Compound, Space group, Theory, Result
La3Ge4Si2, C2/m, r²SCAN, 5d orbital population per La atom (occupied states) 2.2; mean energy of the filled lanthanum 5d states measured from the Fermi level -2.56 eV; 4f orbital population per La atom (occupied states) 0.2; mean energy of the filled lanthanum 4f states measured from the Fermi level -1.35 eV; 4s orbital population per Ge atom (occupied states) 1.3; mean energy of the filled germanium 4s states measured from the Fermi level -8.88 eV
strontium tin silicide (SrSnSi), C2/m, r²SCAN, 5s orbital population per Sn atom (occupied states) 1.5; mean energy of the filled tin 5s states measured from the Fermi level -7.70 eV; 5p orbital population per Sn atom (occupied states) 3.0; mean energy of the filled tin 5p states measured from the Fermi level -2.89 eV; 3p orbital population per Si atom (occupied states) 3.3; mean energy of the filled silicon 3p states measured from the Fermi level -3.16 eV
thulium manganese oxide (TmMnO3), P63cm, r2SCAN+U, 5d orbital population per Tm atom (occupied states) 1.2; occupied Tm 5d band center relative to the valence band maximum -3.41 eV; 3d orbital population per Mn atom (occupied states) 4.9; occupied Mn 3d band center relative to the valence band maximum -3.19 eV; 2p orbital population per O atom (occupied states) 5.0; occupied O 2p band center relative to the valence band maximum -2.82 eV
intermetallic La2RhAl3, P63/mmc, r²SCAN, 5d orbital population per La atom (occupied states) 2.3; mean energy of the filled lanthanum 5d states measured from the Fermi level -2.24 eV; 4f orbital population per La atom (occupied states) 0.2; mean energy of the filled lanthanum 4f states measured from the Fermi level -1.40 eV; 4d orbital population per Rh atom (occupied states) 8.4; mean energy of the filled rhodium 4d states measured from the Fermi level -2.46 eV
K2Au2ThSe4, C2/m, r2SCAN+rVV10, 3p orbital population per K atom (occupied states) 6.0; occupied K 3p band center relative to the valence band maximum -14.30 eV; 5d orbital population per Au atom (occupied states) 9.7; occupied Au 5d band center relative to the valence band maximum -3.94 eV; 6d orbital population per Th atom (occupied states) 2.4; 5f orbital population per Th atom (occupied states) 0.7
K2VSe2S, P-1, r2SCAN+rVV10, 3p orbital population per S atom (occupied states) 4.7; occupied S 3p band center relative to the valence band maximum -3.36 eV
Mn5Pt6Cu, Immm, r²SCAN, 3d orbital population per Mn atom (occupied states) 5.5; mean energy of the filled manganese 3d states measured from the Fermi level -3.24 eV; 5d orbital population per Pt atom (occupied states) 9.1; mean energy of the filled platinum 5d states measured from the Fermi level -3.50 eV; 3d orbital population per Cu atom (occupied states) 9.7; mean energy of the filled copper 3d states measured from the Fermi level -2.43 eV
intermetallic MnPdCu2, P4/mmm, r²SCAN, 3d orbital population per Mn atom (occupied states) 5.5; mean energy of the filled manganese 3d states measured from the Fermi level -3.54 eV; 4d orbital population per Pd atom (occupied states) 9.4; mean energy of the filled palladium 4d states measured from the Fermi level -3.65 eV; 3d orbital population per Cu atom (occupied states) 9.8; mean energy of the filled copper 3d states measured from the Fermi level -3.14 eV